According to r2SCAN+rVV10, monoclinic InGa2Al2As5 (space group #5) has a net magnetization of 0.00 μB per atom.

At the DFT (r2SCAN) level, CsAcRu2O7 (space group P4/mmm) shows a net magnetization of 0.00 μB per atom.